With one-shot HSE06 on r²SCAN+rVV10 orbitals and geometries, we obtain for a free-standing (-111) film of 6 cation layers cut from monoclinic (P21/c) Hf0.5Zr0.5O2 (Hf and Zr in alternate planes, 2×1 cell, bare, doped with 2 La for Hf and 1 O vacancy per 88 Å² cell, dopants in the outermost cation layer) (remark: not checked against measurements) a solution energy (taking up hexagonal La2O3 and giving off monoclinic HfO2) of -0.717 eV per La.
With r²SCAN on r²SCAN+rVV10 geometries, we obtain for a free-standing (101)-oriented anatase TiO2 film (I41/amd, 6 cation layers thick) (2×1 lateral cell (39 Å²), no adsorbates, 1 substitutional La at Ti sites and 1 H_i, dopants in cation layer 1 from the surface) (remark: not checked against measurements) a solution energy (taking up hexagonal La2O3 and H2O and giving off rutile TiO2) of -0.046 eV per La and a change on doping in the vacuum-level step (face near the dopants minus far face) of -2.29 eV.